MACE-MPA-0 (machine-learned potential) gives Be3Zn3Te4Se2 in P1 a V/N of 24.2 Å^3/atom.
DFT (PBEsol) gives intermetallic TiAuZn in P-3m1 (on the lattice of TiRhZn) a DOS within ~0.2 eV of E_F of 0.519 states/eV per atom, an intraband plasma frequency ω_p (isotropic average) of 4.191 eV, a Drude plasma frequency for light polarized in the basal plane of 3.203 eV, an intraband plasma energy for polarisation parallel to the c axis of 5.672 eV, a ρ_0λ averaged over transport directions of 12.99 10⁻¹⁶ Ω m² and a resistivity–mean free path product in the basal plane of 19.60 10⁻¹⁶ Ω m².
PBEsol+DMFT gives B19 TiAu in Pmma a largest paramagnetic-state d-shell local moment at long times of 0.574 Bohr magnetons, a maximum equal-time d-shell moment of 1.743 Bohr magnetons and a mass enhancement m*/m of 1.619.
Experiment gives unstrained CaSiO3 (pseudowollastonite, C2/c) a density of 2.91 g/cm³. r2SCAN meta-GGA predicts that two-layer pseudowollastonite (CaSiO3) in C2/c (-1.2% uniaxial strain along [001]) has an a-axis length of 11.84 Å, a lattice constant b of 6.884 Å, a unit cell dimension c of 10.39 Å, a crystal density of 2.932 g/cm3, an average distance from each atom to its closest neighbor of 1.740 Å and a distance from calcium to the closest atom in its first coordination shell of 2.271 Å.
PET-OMAD-S+D3(BJ) (machine-learned potential) predicts that TlSiS3 in P-31m (+0.5% biaxial strain in the (0001) plane) has a V/N of 20.9 Å^3/atom.
HSE12s+SOC gives W3VC2Si2 in P3m1 a DOS within ~0.2 eV of E_F of 0.436 states/eV per atom.
r2SCAN meta-GGA predicts that the scandium indium aluminum nitride Sc2In2AlN5 in R-3m has an a-axis length of 3.178 Å, a unit cell dimension c of 38.60 Å, a crystal density of 6.147 g/cm3 and an average distance from each atom to its closest neighbor of 2.223 Å.
MACE-MPA-0 (machine-learned potential) predicts that cubic perovskite barium metasilicate has a polycrystalline longitudinal sound velocity of 7.100 km s⁻¹, a polycrystalline transverse sound velocity of 4.020 km s⁻¹ and a Debye temperature from elastic wave velocities of 592.1 K.
PET-OMat-S (machine-learned potential) predicts that AgCuZnSiSe4 in I-4 has a lowest zone-centre optic mode frequency (negative when imaginary) of 47.37 cm⁻¹.
EAM (force field) predicts that intermetallic Ta3Pd in Pm-3n has a G_H of 48.31 GPa, a Hill-averaged Young's modulus of 132.9 GPa, an elastic stiffness coefficient c11 of 301.4 GPa, an elastic stiffness coefficient c12 of 116.7 GPa, an elastic stiffness coefficient c44 of 30.34 GPa and a Poisson's ratio (Voigt–Reuss–Hill average) of 0.376.
LDA (VWN) gives PtS2Cl2 in C2/m an electron band mass of 0.98 m_0.
HSE06 hybrid DFT predicts that intermetallic Ti2V3Ni in R-3m has a formation energy from the elements of -0.10 eV atom⁻¹.